At the r2SCAN level, Ti3InGa2 [P4/mmm] shows a number of 4s electrons per gallium atom in filled states of 1.1, an occupied Ga 4s band center relative to the Fermi level of -7.03 eV, a number of 4p electrons per gallium atom in filled states of 2.4 and an occupied Ga 4p band center relative to the Fermi level of -3.23 eV.
According to r2SCAN+rVV10 shifted to the HSE06 gap, C16H8In2O10 [I4122] has a zero-frequency electronic refractive index of 1.47, an ε_∞ of 2.15, a n at 589 nm of 1.50, a zero-frequency electronic birefringence Δn(0) of 0.133, a birefringence at 589 nm of 0.154 and a ν_d of 18.
At the r2SCAN level, CoNiAs [Amm2] shows a maximum local spin magnetic moment μ_spin within a sphere of 1.39 Bohr magnetons.
According to r2SCAN, KGd2CuMo4O16 [C2/c] has a formation energy from the elements of -2.47 eV/atom.
At the r2SCAN level, Ag2Au8Sb [P4/mmm] shows a bare plasma frequency ω_pl of 6.34 eV, a Fermi velocity v_F (rms) of 9.73 ×10⁵ m/s, a ρ·λ of 12.7 ×10⁻¹⁶ Ω m², a plasma frequency along the direction where it is lowest of 6.14 eV, an ω_p,max of 6.71 eV and a best-axis ρλ of 11.9 ×10⁻¹⁶ Ω m².
According to HSE06, K2Li2PaSe4 [C2/m] has a calculated E_gap of 2.24 eV.
According to r2SCAN, TiPdAg [P4/nmm] has a mean atoms-in-molecules (AIM) basin volume for Ti of 12.2 Å³, a mean atoms-in-molecules (AIM) basin volume for Pd of 19.3 Å³ and a mean atoms-in-molecules (AIM) basin volume for Ag of 17.2 Å³.
According to r2SCAN, CaPd3Cu2 [P6/mmm] has an imaginary part of the interband dielectric function at 3 eV of 9.6 and an imaginary part of the interband dielectric function at 5 eV of 5.2.